DFT results

Mo2WSTe3Se2 (space group Cm) / HSE06 (remark: doubtful: it includes the strain energy of another functional's geometry) / E_mix (ref. WMo2SSe5 and WMo2STe5, both Cm): 3.709 meV atom⁻¹
Mo2WSTe2Se3 (space group Cm) / HSE06 (remark: doubtful: it includes the strain energy of another functional's geometry) / E_mix (ref. WMo2SSe5 and WMo2STe5, both Cm): 2.143 meV atom⁻¹